Calculated properties

[PW91] α-cristobalite SiO2 (P41212), (001) surface, 5.3 Å film: electron affinity = 4.47 eV; vs expt.: SiO2 (amorphous): electron affinity = 0.9 eV (298 K)
[BLYP] ordered NaCl₀.₆Br₀.₄ (100) surface (C2/m, monoclinic), 4.5 Å film: electron affinity = 1.04 eV
[PBE0@PBE] barium telluride, slab model of the (110) surface, about 10 Å thick, with Pb for the outermost Ba: electron affinity = 4.06 eV
[r2SCAN+D3(BJ)] KO3Cl phase II (R3m), (11-20) surface, 17.1 Å film: electron affinity = 1.09 eV